Calculated properties

We ran HSE on HfSnSSe3 in Pm, #6 and found that its calculated minimum direct energy gap is 1.343 eV.
When SbGa3Se4Te2 in Cm, #8 (-0.8% uniaxial strain parallel to [100]) is calculated with evGW0@r2SCAN, the calculated minimum direct energy gap is 2.052 eV.
When GaPd2Ti2Sb in Ama2, #40 is calculated with mBJ, the calculated minimum direct energy gap is 0.586 eV.
When GeCl3F3Si in C2/m is calculated with LDA, the calculated minimum direct energy gap is 4.589 eV.